formula; space group; method; result
Ti5N2; C2/c; r2SCAN; resistivity–mean free path product along the worst axis 30.5 ×10⁻¹⁶ Ω m²
Ca1 Cu3 Sr1; Cmcm, No. 63; r2SCAN; resistivity–mean free path product along the worst axis 20.8 ×10⁻¹⁶ Ω m²
Cu2 Si1 Sr2; C2/c, No. 15; r2SCAN; resistivity–mean free path product along the worst axis 95.1 ×10⁻¹⁶ Ω m²
Al1 Au2 Nb2; Cmmm, No. 65; r2SCAN; resistivity–mean free path product along the worst axis 20.5 ×10⁻¹⁶ Ω m²
Au4 Ge2 Si2 Y3; Immm, No. 71; r2SCAN; resistivity–mean free path product along the worst axis 68.6 ×10⁻¹⁶ Ω m²
Ag1 Pd8 Se2; Cm, No. 8; r2SCAN; resistivity–mean free path product along the worst axis 21.1 ×10⁻¹⁶ Ω m²
Bi1 In2 Mg4; Cmcm, No. 63; r2SCAN; resistivity–mean free path product along the worst axis 28.1 ×10⁻¹⁶ Ω m²
Ti2NbP; Cmcm; r2SCAN; resistivity–mean free path product along the worst axis 21.0 ×10⁻¹⁶ Ω m²
Al2 Au4 Sc1 Ti1; P4/mmm, No. 123; r2SCAN; resistivity–mean free path product along the worst axis 17.2 ×10⁻¹⁶ Ω m²
Ag1 Sn1 Y2; P21/m, No. 11; r2SCAN; "resistivity–mean free path product along the worst axis 50.9 ×10⁻¹⁶ Ω m²; transport spin polarization P_t 38 %"
As4 Ge1 Y5; I4/m, No. 87; r2SCAN; resistivity–mean free path product along the worst axis 37.9 ×10⁻¹⁶ Ω m²
Ga3 Sn1 Zn3; P63/mmc, No. 194; r2SCAN; resistivity–mean free path product along the worst axis 12.7 ×10⁻¹⁶ Ω m²
Ni1 Zn15; P-6m2, No. 187; r2SCAN; resistivity–mean free path product along the worst axis 13.5 ×10⁻¹⁶ Ω m²
Cu10 Ge3; P63/m, No. 176; r2SCAN; resistivity–mean free path product along the worst axis 14.5 ×10⁻¹⁶ Ω m²
Sc2PdPtGa4; Amm2; r2SCAN; resistivity–mean free path product along the worst axis 19.7 ×10⁻¹⁶ Ω m²
Ba3 In2 O6 Y1; P-3m1, No. 164; r2SCAN; resistivity–mean free path product along the worst axis 316 ×10⁻¹⁶ Ω m²
Al7 Ca6; R-3m, No. 166; r2SCAN; resistivity–mean free path product along the worst axis 41.4 ×10⁻¹⁶ Ω m²
As1 Pd1 Sr1; I41md, No. 109; r2SCAN; resistivity–mean free path product along the worst axis 27.3 ×10⁻¹⁶ Ω m²
Ni5 Ru1 Ti6; C2/m, No. 12; r2SCAN; resistivity–mean free path product along the worst axis 28.3 ×10⁻¹⁶ Ω m²
In1 Rh4 Ti1 Zn2; P4/mmm, No. 123; r2SCAN; resistivity–mean free path product along the worst axis 24.3 ×10⁻¹⁶ Ω m²
HfCoSi3; Cmmm; r2SCAN; resistivity–mean free path product along the worst axis 50.3 ×10⁻¹⁶ Ω m²
As4 Hf3 Ni1 Pd3; Pm, No. 6; r2SCAN; resistivity–mean free path product along the worst axis 241 ×10⁻¹⁶ Ω m²
Al3 Gd2 Rh1; P63/mmc, No. 194; r2SCAN; resistivity–mean free path product along the worst axis 49.6 ×10⁻¹⁶ Ω m²
Al5 Ba1 Y4; P4/mmm, No. 123; r2SCAN; resistivity–mean free path product along the worst axis 86.5 ×10⁻¹⁶ Ω m²